Computed values

polar orthorhombic (Pca21) Hf0.5Zr0.5O2 with Al on 6.25% of the cation sites and H on 3.12% of the anion sites, cell and ions relaxed to zero stress, single Hf15Zr15Al2O62H2 SQS cell, single-domain state, 1 along the long axis, 3 along P measured from the fluorite phase by r2SCAN+rVV10 => e33 (clamped-ion) 0.57 C m⁻², e33, ionic part -2.11 C m⁻², elastic stiffness coefficient C33, clamped-ion contribution 439 GPa
GaP, Si_Ga-N_P, charge -1, atom: N with 1 Si at 1.72 Å and 2 Ga at 1.95 Å, part of the defect by HSE06 ΔSCF on r2SCAN geometries (remark: such values missed their lab check; one k-point can split like atoms by about 0.3 eV) => N 1s BE shift referenced to the nitrogen-on-phosphorus defect with charge 0 -1.40 eV